First-principles data

LaGa2 (P6/mmm), uniaxial [1-100] strain of -2% / r²SCAN / length of lattice vector a: 4.234 Å / lattice parameter c: 4.516 Å / mass per unit volume: 6.515 g cm⁻³ / mean nearest-neighbour (NN) spacing: 2.733 Å / shortest center-to-vertex distance in the Ga coordination polyhedron: 2.443 Å / longest Ga bond length in the first coordination shell: 2.468 Å [measured: unstrained LaGa2 (AlB2 type, P6/mmm): a = 4.32, c = 4.416 Å]
Fr2PdF5 (P4/mmm) / r²SCAN / length of lattice vector a: 6.543 Å / lattice parameter c: 4.327 Å / mass per unit volume: 5.804 g cm⁻³ / mean nearest-neighbour (NN) spacing: 2.296 Å
ZrSiS4 (I4_1/amd) / HSE / length of lattice vector a: 8.303 Å / lattice parameter c: 7.325 Å / mass per unit volume: 3.256 g cm⁻³ / mean nearest-neighbour (NN) spacing: 2.200 Å / shortest center-to-vertex distance in the S coordination polyhedron: 2.110 Å / longest S bond length in the first coordination shell: 2.110 Å
Co5Cu2Al7 (P4/mmm) / GGA-PBEsol / length of lattice vector a: 2.824 Å / lattice parameter c: 20.55 Å / mass per unit volume: 6.187 g cm⁻³ / mean nearest-neighbour (NN) spacing: 2.460 Å
TaNbVN3 (P3m1), +1.5% biaxial strain in the (0001) plane / r²SCAN / length of lattice vector a: 2.934 Å / lattice parameter c: 8.366 Å / mass per unit volume: 9.764 g cm⁻³ / mean nearest-neighbour (NN) spacing: 2.178 Å / shortest center-to-vertex distance in the N coordination polyhedron: 2.133 Å / longest N bond length in the first coordination shell: 2.234 Å
Nb8Re (I4/mmm), P = 4 GPa / r²SCAN / length of lattice vector a: 9.792 Å / lattice parameter c: 3.228 Å / mass per unit volume: 9.971 g cm⁻³ / mean nearest-neighbour (NN) spacing: 2.787 Å / shortest center-to-vertex distance in the Nb coordination polyhedron: 2.767 Å / longest Nb bond length in the first coordination shell: 3.307 Å
RuAgF6 (R-3), +2.4% uniaxial strain along [0001] / HSE / length of lattice vector a: 5.510 Å / lattice parameter c: 15.57 Å / mass per unit volume: 3.928 g cm⁻³ / mean nearest-neighbour (NN) spacing: 1.939 Å / shortest center-to-vertex distance in the F coordination polyhedron: 1.863 Å / longest F bond length in the first coordination shell: 1.863 Å
Co3PdNi2 (Amm2) / GGA-PBEsol / length of lattice vector a: 4.057 Å / b-axis length: 2.526 Å / lattice parameter c: 13.14 Å / mass per unit volume: 9.883 g cm⁻³ / mean nearest-neighbour (NN) spacing: 2.447 Å